First-principles data

Zr4NO in I41md; SevenNet-0 (machine-learned potential) (remark: without LO-TO splitting); maximum zone-center phonon frequency (no LO-TO splitting) 512 cm⁻¹
WMn2Si in Fm-3m, #225; DFT-PBEsol (remark: without LO-TO splitting); maximum zone-center phonon frequency (no LO-TO splitting) 342 cm⁻¹
TiTa2Mo3 in P4/mmm, #123; PET-OMat-S (machine-learned potential) (remark: without LO-TO splitting); maximum zone-center phonon frequency (no LO-TO splitting) 255 cm⁻¹
Ta2SnSe4 in Imm2; DFT-PBEsol (remark: without LO-TO splitting); maximum zone-center phonon frequency (no LO-TO splitting) 265 cm⁻¹
IrPtNi3Al5 in P4mm; DFT-PBEsol (remark: without LO-TO splitting); maximum zone-center phonon frequency (no LO-TO splitting) 403 cm⁻¹
La2IrPd in P4/mmm, #123; PET-OMAD-S (machine-learned potential) (remark: without LO-TO splitting); maximum zone-center phonon frequency (no LO-TO splitting) 140 cm⁻¹
TiWP2 in P-3m1, #164; DFT-PBEsol (remark: without LO-TO splitting); maximum zone-center phonon frequency (no LO-TO splitting) 428 cm⁻¹
MoPd5 in P-62m, #189; EAM (force field) (remark: without LO-TO splitting); maximum zone-center phonon frequency (no LO-TO splitting) 198 cm⁻¹
LiScIrSb in F-43m, #216; DFT-PBEsol (remark: without LO-TO splitting); maximum zone-center phonon frequency (no LO-TO splitting) 372 cm⁻¹
NbW4Mo2 in Fmm2, #42; PET-OMAD-S (machine-learned potential) (remark: without LO-TO splitting); maximum zone-center phonon frequency (no LO-TO splitting) 233 cm⁻¹
Sc5PdGa4 in P4/mmm; DFT-PBEsol (remark: without LO-TO splitting); maximum zone-center phonon frequency (no LO-TO splitting) 261 cm⁻¹
Cd2SnO4 in C2/m, #12; DFT-PBEsol (remark: without LO-TO splitting); maximum zone-center phonon frequency (no LO-TO splitting) 625 cm⁻¹
Sc5RhPd4 in P4/mmm, #123; DFT-PBEsol (remark: without LO-TO splitting); maximum zone-center phonon frequency (no LO-TO splitting) 277 cm⁻¹
Mg2Au4AgAl in R-3m, #166; DFT-PBEsol (remark: without LO-TO splitting); maximum zone-center phonon frequency (no LO-TO splitting) 271 cm⁻¹
Zr2CoGe in P21/m, #11; DFT-PBEsol (remark: without LO-TO splitting); maximum zone-center phonon frequency (no LO-TO splitting) 242 cm⁻¹
Ti2Pt3Zn2 in R-3m; DFT-PBEsol (remark: without LO-TO splitting); maximum zone-center phonon frequency (no LO-TO splitting) 266 cm⁻¹